Computed values

crystal; case; method; remark; lowest harmonic frequency in the band [cm-1]; harmonic wavenumber of the highest mode in the band [cm-1]
hydroxylated monoclinic HfO2(-111) with terminal and bridging OH densities of 2.3 and 2.3 nm⁻² respectively; "band of the skeletal bend at C bonded to Mo and O (mixed with the skeletal bend at Mo bonded to five C and O; skeletal bend at O bonded to C and Hf; the highest in wavenumber of 4 such; 2 modes per cell) at the reacting site after the step Mo(CO)6 → Mo(CO)5* + CO, computational cell 1.3 nm² in area"; r2SCAN+rVV10; "such values missed their lab check in r2SCAN+rVV10; the product may have lower forms"; 538; 550
NH2/NH-terminated β-Si3N4(0001) (6.0 NH2 nm⁻², 6.0 NH nm⁻²); "band of the C-H stretch of CH2 bonded to C and N (mixed with the C-H stretch of CH3 bonded to N; the lower in wavenumber of 2 such; 4 modes per cell) at the reacting site after the step N-H* + Hf(NEtMe)4 → N-Hf(NEtMe)3* + HNEtMe, computational cell 1.5 nm² in area"; r2SCAN+rVV10; "such values missed their lab check in r2SCAN+rVV10; the product may have lower forms"; 2861; 2907
α-cristobalite SiO2(101) with 4.9 single silanols per nm²; band of the Si-O stretch of OH bonded to Si (2 modes per cell) at the reacting site after the step O-MoCl4* + H2O → O-MoCl3(OH)* + HCl (earlier: MoCl5 binds at O-H and loses Cl as HCl), 1.6 nm² cell; r2SCAN+rVV10; "such values missed their lab check in r2SCAN+rVV10; the product may have lower forms"; 899; 919